Task: estimate the r2SCAN+U result for NaMgNiAtO6 in P312.
Answer: maximum sphere-projected spin moment 1.70 μ_B

Task: estimate the r2SCAN meta-GGA result for CoCuSb2 in P-3m1.
Answer: EFG tensor eigenvalue Vzz for Co 1.06 ×10²¹ V/m², asymmetry parameter of the electric field gradient at Co 0.00, magnitude of CQ(Co) 10.8 MHz, position of the highest-frequency peak in the cobalt NQR spectrum 2.31 MHz, EFG tensor eigenvalue Vzz for Cu -4.89 ×10²¹ V/m² and asymmetry parameter of the electric field gradient at Cu 0.00

Q: What does r2SCAN meta-GGA give for Au2Ba4Sr in Ima2?
A: The calculated Eg (with SOC) is 0.00 eV.

Task: estimate the r2SCAN+rVV10 result for NaSbSn in P6_3mc.
Answer: ratio of bulk modulus to shear modulus 1.66, P-wave velocity VP 3.22 km s⁻¹, transverse elastic wave velocity vt 1.86 km s⁻¹, mean acoustic wave velocity 2.07 km s⁻¹, Debye temperature (ΘD) 196 K and minimum lattice contribution to the thermal conductivity 0.39 W m⁻¹ K⁻¹